{"compound": "CuAlSSe", "space_group": "Cc, no. 9", "system": "(010) slab, 15.3 Å film", "method": "HSE06", "ionization potential [eV]": 6.20}
{"compound": "LaInZnTe3", "space_group": "P21/m", "method": "Hartree-Fock", "shear modulus (Hill average) [GPa]": 6.86, "Young's modulus (Hill average) [GPa]": 16.81, "Poisson's ratio (Hill average)": 0.226, "longitudinal speed of sound in a polycrystal [km/s]": 2.125, "transverse speed of sound in a polycrystal [km/s]": 1.265, "elastic Debye temperature [K]": 116.9}
{"compound": "NbMoS2Se2", "space_group": "Cm", "system": "sheet, 1 layer", "method": "r²SCAN+D3(BJ)-ATM", "density of states within about 0.2 eV of the Fermi level [states/eV per atom]": 0.495}
{"compound": "Ti3In2", "system": "(10-11) film, about 8 Å thick ({411} on the underlying cubic axes), with Tl for the outermost In", "method": "r2SCAN", "net magnetic moment [μB per atom]": 0.65}
{"compound": "monoclinic ZrO2", "system": "cerium-on-zirconium substitution, 1 in 8", "method": "r²SCAN+rVV10", "remark": "doubtful: it includes the strain energy of another functional's geometry", "substitution energy [eV]": 0.90}
{"compound": "ScPdSn", "space_group": "P-62c, no. 190", "system": "neutral vacancy on the palladium sublattice (10-fold site), 36-atom cell", "method": "r2SCAN", "density of states within about 0.4 eV of the Fermi level [states/eV per atom]": 0.393}
{"compound": "Ti4MoC4N", "space_group": "R-3m, no. 166", "system": "ruthenium-on-molybdenum substitution, 1 in 4", "method": "PBEsol", "density of states within about 0.4 eV of the Fermi level [states/eV per atom]": 0.306}
{"compound": "Pd3Cu2In", "space_group": "Cmmm", "method": "PBEsol", "volume [Å³ per atom]": 14.3}
{"compound": "Ag9Cu", "space_group": "P4/mmm, no. 123", "method": "PBEsol", "bulk modulus [GPa]": 123}
{"compound": "Y2Ni4GeAs3", "space_group": "P-4m2, no. 115", "method": "PBEsol", "elastic constant C33 [GPa]": 201.4, "elastic constant C44 [GPa]": 58.65, "Poisson's ratio (Hill average)": 0.342}
{"compound": "Al3NPAs", "space_group": "P1, no. 1", "system": "carbon-on-nitrogen substitution (site 2 of 2), 1 in 4", "method": "HSE06", "calculated gap between filled and empty levels [eV]": 0.000}
{"compound": "ordered MgSe0.5Te0.5", "space_group": "R-3m, no. 166", "method": "PBEsol+D4", "remark": "without LO-TO splitting", "highest zone-center phonon frequency [cm⁻¹]": 309}
{"compound": "Sb4Te3", "space_group": "C2/m, no. 12", "system": "molybdenum-on-antimony substitution (site 4 of 4), 1 in 24", "method": "HSE06", "remark": "doubtful: it includes the strain energy of another functional's geometry", "substitution energy [eV]": 0.12}
{"compound": "Sc2CrF8", "space_group": "C2/m, no. 12", "system": "(110) slab, 15.3 Å film", "method": "HSE06", "mean distance to the nearest neighbour [Å]": 1.993, "distance between the film's outermost nuclei [Å]": 16.15, "shortest distance between two atoms [Å]": 1.817}
{"compound": "3R beta-CuCNS", "space_group": "R3m", "system": "Cd substituting for Cu, 25% Cd", "method": "PBEsol", "remark": "doubtful", "net spin moment of the cell [μB]": 0.422, "largest spin moment on one atom [μB]": 0.061}
{"compound": "Au7Cu2", "space_group": "P-31m", "system": "Pt substituting for Au (next to 6 Au and 6 Cu), 1 in 21", "method": "r2SCAN", "lattice constant a [Å]": 4.960, "lattice constant c [Å]": 6.882, "mean distance from the doped site to its 12 nearest neighbours [Å]": 2.779, "change in volume per atom [%]": -0.589}